1. RbKSeBr6 (I-4m2): PBEsol+D3(BJ) (remark: doubtful: it includes the strain energy of another functional's geometry) energy of mixing from K2SeBr6 and Rb2SeBr6 in the Fm-3m structure 0.356 meV/atom